ZrO2 (polar orthorhombic Pca2₁) doped with Al on 6.25% of the cation sublattice and charge-balanced by vacancies on 1.56% of O sites, (111) film, +2% biaxial strain, one Zr30Al2O63 SQS by DFT-PBEsol (remark: not checked against measurements; the polar phase is strongly distorted) => lattice constant a 5.285 Å, lattice constant b 5.067 Å, lattice constant c 5.074 Å
a single Mo adatom on Ir(111) by r2SCAN+rVV10 (remark: this method missed its lab check on metal adatoms) => adsorption energy from the free atom (negative if bound) -4.831 eV